{"compound": "gaseous SiHEt3", "system": "name: triethylsilane", "method": "binary-encounter-Bethe (BEB) theory on Hartree-Fock orbitals with an ωB97M-V threshold", "remark": "not checked against measurements", "σ_ion (total, electron impact, 70 eV) [Å²]": 20.4, "σ_ion (total, electron impact, 100 eV) [Å²]": 19.7, "σ_ion (total, electron impact, 200 eV) [Å²]": 15.3, "σ_ion (total, electron impact, 500 eV) [Å²]": 8.85, "σ_ion (total, electron impact, 1000 eV) [Å²]": 5.33}
{"compound": "AlN(10-10), with one NH2 on each top Al and one H on each top N, after adsorbing 2.2 HF per nm²", "system": "surface area of 0.93 nm² per cell", "method": "r2SCAN+rVV10", "remark": "from a provisional projection", "pre-modification mean ICOHP of the back bonds to N that survive, at surface Al that becomes bonded to 1 added F [eV]": -5.41, "average Al-N back-bond ICOHP after surface modification (unbroken bonds, surface Al with 1 added F) [eV]": -5.60}
{"compound": "Si(111) covered by 1 ML H (one per top Si atom)", "system": "etch step (*Si)3SiH + MeOH(g) → (*Si)3Si(OCH3) + H2(g) (MeOH replacing H), surface area of 1.15 nm² per cell", "method": "rev-vdW-DF2//r2SCAN+rVV10", "remark": "r2SCAN+rVV10 missed its lab check on barriers", "intrinsic barrier from the adsorbed state [eV]": 1.40, "relative energy of the transition state, with the separated reactants as zero [eV]": 1.22, "reverse activation barrier relative to the adsorbed products [eV]": 1.98, "overall activation energy with desorption included, taken as the largest climb from any state to a later one [eV]": 1.40}
{"compound": "gas-phase reaction TiCl4 + H2O2 → Ti(OOH)Cl3 + HCl", "method": "r2SCAN-D4//ωB97X-D3(BJ)", "remark": "the same calculation in ωB97M-V missed its lab check on transition metals' reaction enthalpies", "ΔH of reaction at 298 K [kJ/mol]": -16.3}
{"compound": "sapphire (aluminum(III) oxide)", "system": "H-Cl pair (H(i)–Cl(O)), charge +2, C1 symmetry, local vibrational mode: the 2nd highest of 3, a bend or wag of H across its bond to O", "method": "HSE06 at r2SCAN's lattice", "vibrational frequency in the harmonic approximation [1/cm]": 1265}
{"compound": "gas-phase abstraction Ru(EtCp)(dmpd) + OH → Ru(CH3C(CH2)CHC(CH2)CH2)(EtCp) + H2O", "system": "dmpd: 2,4-dimethylpentadienyl", "method": "PW6B95-D3(BJ)//ωB97X-D3(BJ)", "remark": "the same calculation in ωB97M-V missed its lab check on transition metals' reaction enthalpies", "ΔH of reaction at 298 K [kJ/mol]": -87.5}
{"compound": "lithium metaniobate", "space_group": "R3c, #161", "system": "LiNbO3-type, uniaxial tension along [10-1-1], other stress components relaxed", "method": "r²SCAN", "relative change in volume ΔV/V_0 under 11.2% tensile strain [%]": 6.9, "relative change in volume ΔV/V_0 under 12.5% tensile strain [%]": 8.1}
{"compound": "gaseous AlH(NiPr2)", "system": "name: (diisopropylamido)hydridoaluminium", "method": "B2GP-PLYP-D3(BJ)//ωB97X-D3(BJ)", "remark": "not checked against measurements", "IE_v [eV]": 7.13, "adiabatic IP [eV]": 5.84, "vertical first electron affinity [eV]": 0.52, "EA_adiab [eV]": 1.01, "vertical detachment energy of the anion [eV]": 1.31}
{"compound": "intermetallic CaAg", "space_group": "Cmcm, #63", "system": "axes a < c < b", "method": "PBEsol + Boltzmann transport with electron-phonon scattering", "remark": "the same calculation in r2SCAN missed its lab check on Hall coefficients for a constant mean free path", "low-field ordinary Hall constant at 295 K for a field applied along the a direction (positive if hole-like) [×10⁻¹⁰ m³/C]": -0.774, "low-field Hall coefficient R_0 for H ∥ b at T = 295 K [×10⁻¹⁰ m³/C]": -0.181, "ordinary part of the weak-field Hall coefficient at 295 K for H//c (R_H < 0 if electron-like) [×10⁻¹⁰ m³/C]": -1.19, "ordinary ⟨R_H⟩ (295 K, B → 0, orientation average) [×10⁻¹⁰ m³/C]": -0.715, "phonon-limited Hall mobility at 295 K from direction-averaged transport coefficients [cm2/V·s]": 7.0}
{"compound": "GaN", "space_group": "F-43m", "system": "Sb on N's site at the intrinsic stacking fault on (111), charge 0", "method": "HSE06 on r2SCAN geometries", "remark": "not checked against measurements", "segregation energy at the site closest to the fault plane (negative = bound) [eV]": 0.155, "segregation energy at the lowest-energy site near the fault (negative = bound) [eV]": -0.029}
{"compound": "LaRhIn5", "space_group": "P4/mmm", "system": "r2SCAN structure", "method": "LAK + Boltzmann transport with a constant mean free path", "remark": "not checked against measurements", "three-axis average of the transverse orbital MR at a field-mean free path product of 100 T nm [%]": 1.9, "three-axis average of the transverse orbital MR at a field-mean free path product of 1000 T nm [%]": 39, "orbital magnetoresistance with field parallel to current (average of three axes, B times mean free path = 100 T nm) [%]": 0.68, "orbital magnetoresistance with field parallel to current (average of three axes, B times mean free path = 1000 T nm) [%]": 10}
{"compound": "gaseous ZrCp2Cl2⁻", "system": "doublet, anion of: dichlorobis(cyclopentadienyl)zirconium", "method": "ωB97X-D3(BJ)", "Hirshfeld spin on each Cl": 0.05}
{"compound": "a free-standing (001) film of 6 cation layers cut from polar orthorhombic (Pca21) HfO2", "system": "polar axis c, 1×2 cell, with 2 × (OH⁻ added on the positive face and H⁺ added on the negative face), doped with 1 Si for Hf per 52 Å² cell, dopants in the outermost cation layer at the polarization's positive face", "method": "LDA on r2SCAN+rVV10 geometries", "remark": "the same calculation in r2SCAN+rVV10 missed its lab check", "Si segregation energy relative to the slab centre (negative if favourable) [eV per Si]": -1.443}
{"compound": "a-InGaZnO4 model prepared by cooling at 3 K/ps", "system": "O atom (bonded to 1 In, 1 Ga and 1 Zn; 3.17 Å from the defect) at interstitial H (charge +1; as a hydroxyl; nearest metals Zn at 2.4 Å, Zn at 2.5 Å, In at 2.6 Å, In at 2.8 Å and Ga at 3.3 Å)", "method": "LAK on r2SCAN geometries", "remark": "such values missed their lab check; a learned potential made the glass", "¹⁷O quadrupolar coupling constant C_Q [MHz]": -3.57}
{"compound": "reaction H2* + F* → HF* + H* on Si-terminated TaSi2(10-12)", "method": "optB88-vdW//rev-vdW-DF2", "remark": "not checked against measurements", "ΔE of reaction with adsorbates at infinite separation [eV]": 0.79}
{"compound": "Si(CH3)3(OC(CH3)(CHC(CH3)(O))) adsorbed on Ni(111)", "method": "detailed balance with unit sticking on rev-vdW-DF2", "remark": "this method missed its lab check on binding energies", "log10(k_des/s⁻¹) at 200 °C": 0.4, "log10(k_des/s⁻¹) at 300 °C": 4.0, "log10(k_des/s⁻¹) at 400 °C": 6.4}
{"compound": "Cl atom loss from gaseous ReCl4 to form ReCl3", "method": "PBE0-D3(BJ)//ωB97X-D3(BJ)", "remark": "not checked against measurements", "0 K bond dissociation energy [eV]": 3.28}
{"compound": "r-TiO2 (rutile phase)", "system": "(110) film at +0.5% biaxial strain, space group Imma, the ideal rutile cell's axes a ≤ b", "method": "LDA", "remark": "not checked against measurements; its symmetry isn't settled", "unit-cell edge length a [Å]": 4.558, "lattice parameter b [Å]": 4.558, "c [Å]": 2.934, "unit-cell volume per formula unit (V/Z) [Å3]": 30.48, "max. cell-angle deviation from 90° [deg]": 0.4}
{"compound": "gas-phase dissociative electron attachment e⁻ + MoO2(OMe)2 → MoO2(OMe) + OCH3⁻", "method": "B2GP-PLYP-D3(BJ)//ωB97X-D3(BJ)", "remark": "not checked against measurements", "reaction threshold energy from thermochemistry at 0 K [eV]": 2.79}
{"compound": "CH3NCH2(ads) → CH3NCH(ads) + H(ads) on the Mo(110) surface", "method": "r2SCAN+rVV10//rev-vdW-DF2", "remark": "the same calculation in rev-vdW-DF2 missed its lab check", "forward activation barrier from the adsorbed reactant [eV]": 0.35, "TS energy vs. gas-phase reactant [eV]": -2.57}
{"compound": "individual Mo atom on the (0001) surface of Zr", "method": "GGA-PBEsol", "remark": "functionals disagree on its spin", "nearest-neighbor Zr distance at the lowest-energy site [Å]": 2.50, "height above the topmost atom of the clean surface at the most stable adsorption site [Å]": 1.58, "adatom spin moment magnitude (Hirshfeld) at the preferred adsorption site [μB]": 0.00}
{"compound": "TiO2 (anatase) with mixed substitutional and interstitial Be doping (1 in place of Ti and 1 interstitial per 16 f.u.)", "system": "energetically preferred among sampled configurations, mechanically free", "method": "GGA-PBEsol", "remark": "the same calculation in r2SCAN+rVV10 missed its lab check; the rutile cell is partly reconstructed; the rutile cell can't hold a distortion that may lower it; these methods wrongly put other TiO2 phases below rutile", "E − E_rutile [meV per formula unit]": 22.1}
{"compound": "amorphous Al2O3 between Mo(110) electrodes with 6.2 more O per nm²", "system": "Al atom (bonded to 5 O at 1.77 to 1.97 Å; 5.0 Å into the amorphous Al2O3 from the electrode's outer plane) in a stack", "method": "PBEsol ΔSCF on r2SCAN geometries", "remark": "atoms' shifts narrowly missed their lab check; one small model of the interface; the stack has a lower, rebuilt form; the oxide's binding energies are probably too high", "Al 2p binding energy relative to the Fermi level, calibrated to one measured line [eV]": 75.72}
{"compound": "reaction CuO(dmap)* → Cu(dmap)* + O* on Cu(111)", "system": "dmap: 1-dimethylamino-2-propoxide", "method": "harmonic transition-state theory on RPBE//rev-vdW-DF2", "remark": "the saddle has no imaginary mode on a rigid slab", "log10 of the forward rate constant in s⁻¹ at 200 °C": 10.8, "log10 of the forward rate constant in s⁻¹ at 300 °C": 11.1, "log10 of the forward rate constant in s⁻¹ at 400 °C": 11.3, "log10 of the site-normalized backward rate constant in s⁻¹ at unit coverages, 300 °C": 11.9}
{"compound": "H-covered Ge(110)", "system": "reaction BCl3(g) + H* → BCl2* + HCl(g) (exchange with a surface group; the two bonds swap partners) at a surface Ge atom, 1.36 nm² cell", "method": "ωB97M-V//r2SCAN+rVV10 with a CCSD(T) cluster correction", "remark": "not checked against measurements", "forward reaction barrier from the adsorbed state [eV]": 1.99, "ΔE‡ measured from the infinitely separated reactants [eV]": 1.67, "E_a,rev (from adsorbed products) [eV]": 1.19, "overall reaction barrier, maximum energy rise from any state to a subsequent state, including product desorption [eV]": 1.99}
{"compound": "fourth transition state in the aqueous cleavage of the B-N bond of B(OH)2-NHBH2 (a cluster model of boron nitride) by HF with H3O⁺", "system": "3 further explicit waters, etchant at 1 mol/L, its parts already together, associative path; at this point: B-N breaks and H transfer", "method": "B3LYP-D4/C-PCM", "B-N bond distance (bond to the leaving group) [Å]": 2.042, "magnitude of the unstable-mode frequency [1/cm]": 324}
{"compound": "gas-phase reaction SnCl3(dmae) → SnCl3 + dmae", "system": "dmae: 2-dimethylaminoethoxo", "method": "a collision-limit estimate on r2SCAN-D4//PBE0-D3(BJ)", "remark": "not checked against measurements", "log₁₀ of the upper-bound high-pressure-limit rate coefficient in s⁻¹ at 200 °C": -14.0, "log₁₀ of the upper-bound high-pressure-limit rate coefficient in s⁻¹ at 300 °C": -7.9, "log₁₀ of the upper-bound high-pressure-limit rate coefficient in s⁻¹ at 400 °C": -3.7}
{"compound": "aqueous half-reaction [RuF(H2O)5]³⁺ + e⁻ ⇌ [RuF(H2O)5]²⁺", "method": "PBE0-D3(BJ)/SMD//B3LYP-D4 with no outer waters and a literature proton hydration energy", "remark": "the same calculation in ωB97M-V/SMD missed its lab check; the method's mean absolute error on like measurements is 0.38 V", "standard redox potential (vs. SHE) [V]": 2.26}
{"compound": "aqueous species Ru(OH)5(H2O)⁻", "system": "six-coordinate octahedral, total spin 1", "method": "B3LYP-D4/C-PCM with no outer waters", "highest vibrational wavenumber in the harmonic approximation [1/cm]": 3804}
{"compound": "amorphous In-Ga oxide (In:Ga = 3:1)", "system": "Ga atom (bonded to 4 O; to 5 O without the defect; 3.23 Å from the defect) at an O vacancy (charge 0; the missing O was bonded to 4 In; nearest metals In at 1.9 Å, In at 2.1 Å, In at 2.3 Å, In at 3.0 Å and Ga at 3.2 Å)", "method": "r²SCAN", "remark": "such values missed their lab check; a learned potential made the glass; it may ionize in a larger cell; the sign means little, as η is near 1", "⁷¹Ga QCC (C_Q) [MHz]": 13.6, "electric field gradient asymmetry parameter": 0.97}
{"compound": "gaseous Ag(N2)", "system": "name: (dinitrogen)silver", "method": "binary-encounter-Bethe (BEB) theory on Hartree-Fock orbitals with an ωB97M-V threshold", "remark": "not checked against measurements; Hartree-Fock's electronic state may differ from DFT's", "maximum of the total ionization cross section σ_ion(E) for electron collisions [Å²]": 7.83, "electron energy at the peak of the ionisation cross section [eV]": 83}
{"compound": "β-trisilicon tetranitride", "space_group": "P6_3/m, #176", "system": "H-P pair (H(i)–P(Si)), spin magnetic moments of 0 and 1 μB in charge states +2 and +1, respectively, metastable in charge state +1", "method": "HISS", "remark": "one charge is never the lowest (negative U); the pair isn't bound at some charges", "total mass-weighted distortion ΔQ (+2/+1) [amu^½ Å]": 2.15, "largest single-atom relaxation between charge states +2 and +1 [Å]": 0.24}